Computed values

compound & space group & system & functional & remark & m$_e$* [mₑ] & observed \\
\hline
orthorhombic AgCNS & - & uniaxial strain ∥ [001]: -1% & DFT (PBEsol) & - & 0.64 & - \\
orthorhombic germanium phosphide & Cmc2$_1$ & with the lattice vectors of SiP & r2SCAN+D3(BJ) & - & 0.36 & - \\
CaOF & C2/m & +1.2% biaxial strain in the (001) plane & r2SCAN meta-GGA & - & 1.31 & - \\
orthorhombic silica & P2$_1$2$_1$2$_1$ & +1% isotropic strain within the (010) plane & BEEF-vdW & - & 0.55 & SiO2 (amorphous): electron mass 0.5 m_e (film, tunnelling effective mass, thermally grown thin oxide, Fowler-Nordheim tunnelling) \\
trigonal CaK$_2$Se$_2$ & P-3m1 & - & DFT-LDA & - & 0.24 & - \\
rhombohedral Pb$_3$CdSe$_2$Te$_2$ & R-3m & +1.5% equibiaxial strain in (11-20), other strain components zero & r2SCAN meta-GGA & - & 0.17 & - \\
orthorhombic chlorine pentafluoride & Cmc2$_1$ & - & DFT-LDA & - & 5.94 & - \\
rhombohedral Ca$_2$AuO$_2$I & R-3m & - & r2SCAN meta-GGA & - & 0.58 & - \\
tetragonal Cs$_2$HfBr$_5$I & I4mm & - & HLE17 & doubtful & 2.55 & - \\
cubic sodium thioarsenate & I-43m & - & r2SCAN+D3(BJ)-ATM & - & 0.58 & - \\
orthorhombic yttrium fluoride & Pmmn & - & DFT (PBEsol) & - & 2.48 & - \\
rhombohedral Mg$_2$LaTaO$_6$ & R-3 & uniaxial strain ∥ [11-20]: +3% & AM05 & - & 0.98 & - \\
trigonal MgCd$_3$SSe$_3$ & P3m1 & - & r2SCAN meta-GGA & - & 0.15 & - \\
CdPb4Se5 & I4/mmm & - & r2SCAN meta-GGA & - & 0.21 & - \\
orthorhombic Lu$_3$AlO$_6$ & Cmc2$_1$ & - & DFT (PBEsol) & - & 0.38 & - \\
BaAu2O2 & I41/amd & - & WC & - & 0.32 & - \\
Li3AcBi2 & P-3m1 & - & MS0 & doubtful: the gap is so narrow that the bands may be inverted & 0.22 & - \\
AsFCl2 & Cm & at 1 GPa & rev-vdW-DF2 & - & 0.81 & - \\
monoclinic Cd$_3$Zn$_4$SSe$_6$ & Cm & uniaxial strain ∥ [010]: +0.75% & DFT (PBEsol) & - & 0.08 & - \\
elpasolite BiNaCs2Br6 & - & - & HSE06 hybrid DFT & - & 0.43 & - \\
BaSrPb4O6 & Amm2 & - & r2SCAN meta-GGA & - & 0.38 & - \\
Na2YBiO4 & P2/m & - & OFR2 & - & 0.46 & - \\
monoclinic C$_4$H$_2$N$_4$S$_4$ & C2/c & - & HSE06+D3 & - & 2.89 & - \\
rhombohedral CdSiBr$_6$ & R-3 & - & AM05 & - & 0.33 & - \\
monoclinic C$_5$FeO$_5$ & C2/c & -1.2% isotropic strain within the (100) plane & r2SCAN+D3(BJ) & - & 3.76 & - \\
orthorhombic Mg$_2$BiSbN$_4$ & Pmn2$_1$ & - & r2SCAN meta-GGA & - & 0.59 & - \\
hexagonal GaBN$_2$ & P-6m2 & at 1 GPa & HSE06+D3 & - & 0.68 & - \\
monoclinic Mg$_2$Zn$_2$Se$_3$Te & C2 & - & vdW-DF-C09 & - & 0.14 & - \\
rhombohedral GaAl$_4$P$_4$As & R3m & shear strain of +1.2% between the [0001] and [11-20] directions & DFT-LDA & doubtful & 0.33 & - \\
Mg2AgGaTe3Se & Cm & - & r2SCAN meta-GGA & - & 0.17 & - \\
tetragonal MgMnSe$_2$ & P-4m2 & -1% isotropic strain within the (001) plane & HSE06 hybrid DFT & - & 0.17 & - \\
monoclinic CdHgZn$_6$Te$_8$ & Cm & uniaxial strain ∥ [010]: -1.5% & r2SCAN meta-GGA & - & 0.10 & - \\